We ran DFT-LDA on YAsV2O8 in I-4m2, #119 and found that its calculated smallest direct gap is 2.760 eV.
When NbWRu6Si4 in I4/mmm, #139 (uniaxially strained by +0.5% along [001]) is calculated with r²SCAN, the density of states within about 0.4 eV of the Fermi level is 0.473 states/eV per atom, the energy relative to the unstrained cell is 0.338 meV/atom and the uniaxial stress, positive in tension is 1.503 GPa.
We ran GGA-PBEsol on CsLiS in P4/nmm, #129 and found that its lowest optical phonon at the zone centre (negative if imaginary) is 60.51 cm⁻¹, its mean electronic relative permittivity is 4.364, its long-wavelength refractive index (mean over directions) is 2.089 and its birefringence (extraordinary less ordinary index) is -0.058.
When MgCdSnS3 in Cm, #8 is calculated with r2SCAN+D3(BJ)-ATM, the volume is 20.6 Å³/atom.
We ran rVV10 on InScB2N4 in I-42m, #121 (remark: doubtful: it includes the strain energy of another functional's geometry) and found that its formation energy is -0.44 eV/atom.
We ran vdW-DF3-opt1 on CaCuPtSi2 in I-4m2, #119 ((001)-plane biaxial strain: +1.2%) and found that its density of states within about 0.2 eV of the Fermi level is 0.436 states/eV per atom, its energy relative to the unstrained cell is 1.788 meV/atom and its mean in-plane stress, positive in tension is 1.756 GPa.
When La2CF2 in P-3m1, #164 is calculated with r²SCAN, the lowest optical phonon at the zone centre (negative if imaginary) is 90.56 cm⁻¹, the mean lattice thermal conductivity at 300 K is 2.615 W/(m K), the lattice thermal conductivity across the c axis at 300 K is 2.796 W/(m K) and the mean lattice thermal conductivity at 300 K with a single isotope of each element is 2.615 W/(m K).
We ran DFT-LDA on Ag2SnCdCl6 in R3, #146 and found that its volume is 23.2 Å³/atom.
We ran rMS-RPBEl on yttrium orthoaluminate perovskite (uniaxially strained by +1.2% along [100]) and found that its calculated band gap is 6.00 eV.
When LuGa4AlP6 in P3m1, #156 is calculated with GGA-PBEsol, the mean electronic relative permittivity is 10.22 and the long-wavelength refractive index (mean over directions) is 3.198.
When Re3S5Se in P3m1, #156 is calculated with optPBE-vdW, the density of states within about 0.2 eV of the Fermi level is 1.072 states/eV per atom.
We ran DFT-LDA on SnGe2Si5 in P3m1 and found that its calculated band gap is 0.00 eV.
We ran EAM (force field) on L12 Pt3Cu in Pm-3m, #221 and found that its volume is 13.9 Å³/atom.
When SrLaAsS in R3m, #160 is calculated with GGA-PBEsol (remark: doubtful), the mean electronic relative permittivity is 9.713 and the long-wavelength refractive index (mean over directions) is 3.117.
When YWN3 in Ama2, #40 is calculated with DFT-LDA (remark: doubtful: it includes the strain energy of another functional's geometry), the formation energy is -1.31 eV/atom.
When V5Mg in Cmmm, #65 is calculated with r²SCAN, the formation energy is 0.21 eV/atom.
When SnWS4 in P2/m is calculated with optB88-vdW, the density of states within about 0.2 eV of the Fermi level is 0.228 states/eV per atom, the shear modulus (Hill average) is 26.49 GPa, the Young's modulus (Hill average) is 64.80 GPa and the Poisson's ratio (Hill average) is 0.223.
When Pd3Al in R-3m, #166 is calculated with r²SCAN, the density of states within about 0.4 eV of the Fermi level is 0.694 states/eV per atom and the highest zone-centre vibration of the computed cell is 245.3 cm⁻¹.
We ran r²SCAN on CoPtNi in Imm2, #44 and found that its magnetic moment is 1.04 μB/atom.
When Ag2Al2STeSe2 in C2 (+1% biaxial strain in the (001) plane) is calculated with B1WC, the calculated band gap is 2.17 eV.
We ran r2SCAN+D3(BJ)-ATM on HfTaTi2N4 in Pmmm, #47 and found that its density of states within about 0.2 eV of the Fermi level is 0.398 states/eV per atom.
We ran HSE on RuW2AlN4 in P3m1, #156 and found that its density of states within about 0.2 eV of the Fermi level is 0.384 states/eV per atom.
When NbAu5 in Cmmm, #65 (-2.4% [001] uniaxial strain, lateral dimensions fixed) is calculated with GGA-PBEsol, the density of states within about 0.2 eV of the Fermi level is 0.835 states/eV per atom, the energy relative to the unstrained cell is 6.911 meV/atom and the uniaxial stress, positive in tension is -5.642 GPa.
We ran HSEsol on TaRu3Ge2 in P4/mmm, #123 (remark: without LO-TO splitting) and found that its highest zone-center phonon is 256 cm-1.
When MgTi2Ta in Cmmm, #65 is calculated with GGA-PBEsol, the lowest optical phonon at the zone centre (negative if imaginary) is 16.09 cm⁻¹.
We ran HSE on CdBeZn2S4 in R3m (on the lattice of MgBeZn2S4) and found that its calculated smallest direct gap is 3.065 eV.
We ran r²SCAN on Na7LiTe4 in P-43m, #215 and found that its electron effective mass is 0.24 m_e.
We ran GGA-PBEsol on LaRhF6 in R-3, #148 and found that its static dielectric constant is 6.1.
We ran MACE-MPA-0 (machine-learned potential) on Zr2ZnGe in P4/mmm, #123 (remark: without LO-TO splitting) and found that its highest zone-center phonon is 206 cm-1.
When Fr3CsBr4Cl4 in Amm2, #38 is calculated with B3PW91, the calculated band gap is 3.76 eV.
When HfTiPdCu in P4mm, #99 is calculated with PET-OMat-S (machine-learned potential), the bulk modulus is 133 GPa.
We ran GFN1-xTB (tight binding) on SnSi7 in Amm2, #38 and found that its volume is 23.0 Å³/atom.